| compound | space group | system | method | remark | result |
|---|---|---|---|---|---|
| bixbyite In2O3 | - | In-site Sb, on the 8a site with 6 O neighbours at a mean 2.18 Å | r2SCAN with HSE06 band edges | a further charge may be stable | highest thermodynamically stable charge state 2 e; minimum stable charge q_min 0.00 e |
| cubic BN | F-43m | O interstitial | DD-RSH-CAM | a lower state may be missing; this method missed its lab check | highest thermodynamically stable charge state 1 e; minimum stable charge q_min -2 e |
| zinc blende ZnSe | F-43m | Zn-site P | r2SCAN with HSE06 band edges | a charge may not be stable | highest thermodynamically stable charge state 3 e |
| 2H-MoS2 | P63/mmc | Al on Mo's site | DD-RSH-CAM | this method missed its lab check | highest thermodynamically stable charge state 0.00 e |
| rhombohedral YOF | R-3m | Zn interstitial | r2SCAN with HSE06 band edges | a further charge may be stable; a lower state may be missing | highest thermodynamically stable charge state 2 e; minimum stable charge q_min 0.00 e |
| monoclinic ordered Ga0.125Al0.875N | Cm | Ta interstitial, an ordered alloy | r2SCAN with HSE06 band edges | a lower state may be missing; a further charge may be stable | highest thermodynamically stable charge state 5 e; minimum stable charge q_min -1 e |
| rhombohedral BaTiO3 | - | Cu interstitial | DD-RSH-CAM | a further charge may be stable; a lower state may be missing; this method missed its lab check | highest thermodynamically stable charge state 3 e; minimum stable charge q_min 0.00 e |
| diamond cubic Si | Fd-3m | Fe on Si's site | DD-RSH-CAM | a further charge may be stable; this method missed its lab check | highest thermodynamically stable charge state 0.00 e; minimum stable charge q_min -1 e |